Calculated properties

AlInN<sub>4</sub>ScY (Cm) by DFT (LDA) => volume 14.0 Å³ per atom
AlInN<sub>3</sub>Sc (P3m1), neutral scandium-site vacancy, 24-atom cell, chemical potentials of the pure elements by DFT-PBEsol (remark: doubtful: it includes the strain energy of another functional's geometry) => formation energy 8.93 eV
BrGe<sub>2</sub>P (Pmn2<sub>1</sub>), ultrathin sheet, thickness of 2 layers by DFT (LDA) => electron affinity 4.61 eV
ordered Al<sub>0.5</sub>In<sub>0.5</sub>N (R-3m), neutral aluminum on the indium site, supercell of 28 atoms by DFT-PBEsol => mean outward shift of the defect site's first shell of neighbours -0.131 Å, largest shift of a host atom 0.132 Å